First-principles data

DFT-r2SCAN run on Os5Re2B4 [R-3m] finished: magnetization M = 0.00 μB/atom
r2SCAN+rVV10 run on SrCuScTe3 [Cmcm] finished: magnetization M = 0.00 μB/atom
r2SCAN+U run on Ti2Rb2O5 [C2/m] finished: magnetization M = 0.00 μB/atom
DFT-r2SCAN run on SiO2 [P61] finished: magnetization M = 0.00 μB/atom